First-principles data

According to DFT (r2SCAN), α-WB (space group I41/amd) (remark: not checked against measurements) has a ρλ along the a axis at constant λ of 9.25 ×10⁻¹⁶ Ω m², a c-axis ρ₀λ figure of merit in the constant-mean-free-path approximation of 14.3 ×10⁻¹⁶ Ω m² and a direction-averaged ρ₀λ product (constant mean free path approximation) of 10.5 ×10⁻¹⁶ Ω m².
According to DFT (PBEsol), LaCu2Si2 (space group I4/mmm) (remark: not checked against measurements) has a ρλ along the a axis at constant λ of 16.0 ×10⁻¹⁶ Ω m², a c-axis ρ₀λ figure of merit in the constant-mean-free-path approximation of 13.6 ×10⁻¹⁶ Ω m² and a direction-averaged ρ₀λ product (constant mean free path approximation) of 15.1 ×10⁻¹⁶ Ω m².